First-principles data

Compound & Space group & Case & Theory & Remark & Result \\
\hline
bare Mo(110) & - & surface Mo atom (bonded to H and 10 Mo, and to Si of the adsorbate; level with the adsorbate-free surface's top heavy atom; one of 3 alike) beside the adsorbed product of the step SiH4 → SiH3* + H*, coverage 0.89 per nm² & PBEsol ΔSCF on r2SCAN+rVV10 geometries & its lab check passed, but had no case like this; the product may have lower forms & Mo 3d5/2 XPS peak position on a Fermi-referenced binding-energy scale calibrated with one measured line 227.64 eV; molybdenum 3d5/2 core-electron binding energy shift (ΔCEBE) from the same level in the substrate -0.26 eV \\
Si3Ge (P-4m2) with Sb on 4.17% of the Si sites (1.5×10²¹ cm⁻³) & - & ordered alloy, periodic array of neutral dopants, site beside 2 Si and 2 Ge, at the undoped r2SCAN lattice, site symmetry mm2, no spin-orbit coupling & TASK on r2SCAN geometries & the same calculation in HSE06 missed its lab check; another form is close in energy, and other methods may prefer it & calculated doping-induced band gap change between the host-like band edges -0.046 eV \\
Si2N2O-covered Si(001) & - & N atom (bonded to 3 Si at 1.67 to 1.80 Å; 4.6 Å into the amorphous Si2N2O from the interface) in a stack & r2SCAN ΔSCF on HSE06 geometries & atoms' shifts narrowly missed their lab check; one small model of the interface & ΔEB(N 1s) referenced to the average line position inside the a-Si2N2O layer 0.38 eV \\
As-vacancy defect near the Al2O3–In0.5Ga0.5As(001) (cation-terminated) interface & - & in In0.5Ga0.5As, 4.8 Å from Al2O3/In0.5Ga0.5As interface 2, lower cation-terminated In0.5Ga0.5As(001) face, site coordinated by 2 Ga and 2 In & HSE06 hybrid DFT & one site in one model; includes a wider rearrangement of the stack; this method missed its lab check & effective correlation energy U_eff at charge state -1 0.69 eV \\
aqueous conversion of [TaO(OH)3(H2O)2] and C6H8O7 into [Ta(C6H6O7)(OH)3(H2O)] with elimination of 2 H2O & - & ligand, in any protonation state: citrate & PBE0-D3(BJ)/SMD//B3LYP-D4 with 12 explicit outer waters & not checked against measurements, and ωB97M-V/SMD's mean absolute error on binding constants is 1.8 log units & log K at 25 °C 7.2 \\
Mg-Zr co-doped wurtzite AlN with 8.33% Mg and 8.33% Zr on the cation sites & - & (0001)-oriented film at 0% biaxial strain, single Al40Mg4Zr4N48 special quasirandom structure & r2SCAN meta-GGA & the same calculation in r2SCAN+rVV10 missed its lab check & high-frequency relative permittivity ε∞ perpendicular to c 4.56; electronic contribution-only relative permittivity ε∞,33, 3 ∥ c 4.79 \\
cyclo[CH2CH2CH2CHCH] adsorbed on Si-terminated ZrSi2(021) (axes c < a < b) & - & - & optB88-vdW//rev-vdW-DF2 & the same calculation in rev-vdW-DF2 missed its lab check & adsorption energy E_ads (negative = bound) -1.29 eV; formation energy w.r.t. CH4(g) + H2(g) 3.51 eV \\
β-Ga2O3 & C2/m & vacancy of O next to a vacancy of O, on the O site with 3 Ga neighbours at a mean 1.91 Å and the O site with 3 Ga neighbours at a mean 1.87 Å, net spin 1 μB at charge +1 and 0 μB at charge 0, in a metastable form at charge 0 & DD-r2SCAN & one charge is never the lowest (negative U); such values missed their lab check & structural relaxation energy of the q = +1 state from the atomic positions of the q = 0 state 1.65 eV; structural relaxation energy of the q = 0 state from the atomic positions of the q = +1 state 1.22 eV \\
amorphous indium gallium zinc oxide with an atomic ratio of In:Ga:Zn = 2:1:2 & - & O atom (bonded to 2 In, 1 Ga and 1 Zn; to 2 In and 2 Zn without the defect; 3.59 Å from the defect) at interstitial H (charge +1; as a hydroxyl; nearest metals Ga at 2.3 Å, Zn at 2.4 Å, Ga at 2.5 Å, Ga at 2.9 Å and In at 3.3 Å) & r2SCAN meta-GGA & not checked against measurements; a learned potential made the glass; includes a lasting rearrangement of the glass; without the cell's charged background, about 0.2 eV higher per unit of positive charge; with the core hole its sign may differ & initial-state chemical shift of the O 1s binding energy from its mean in the defect-free film 0.11 eV; initial-state oxygen 1s core-electron binding energy minus that of the same atom without the defect 0.38 eV \\
Si2Cl6 adsorbate on a fluorinated m-ZrO2(-111) slab, 18.0 F atoms/nm² & - & adsorbed without dissociation, 0.75/nm² & ωB97M-V//r2SCAN+rVV10 & not checked against measurements; the surface is metastable, as it has a lower form & adsorption energy (negative if bound) -0.59 eV \\
H_i in a-In-Zn-O (In:Zn = 5:1) & - & sample #1, 174 atoms & DD-PBE0 & a learned potential made the glass; the activation energy is too high, to judge by measurements & long-range migration barrier from the lowest-energy site, charge state +1 1.17 eV \\
SiH3N(CH3)2 on N(CH3)2-covered, Si-terminated CoSi2(111) (N(CH3)2 coverage 3.6 nm⁻²) & - & lateral cell area: 1.12 nm² & rev-vdW-DF2 & this method missed its lab check on clean surfaces & adsorption energy E_ads (negative = bound) -0.45 eV \\